{"compound": "C2GeSi3", "space_group": "Pm", "method": "PET-OMat-S (machine-learned potential)", "heat of formation [eV per atom]": 0.18}
{"compound": "F6K2MgMn", "space_group": "C2/m", "method": "PBE", "Debye temperature (elastic) [K]": 395.3}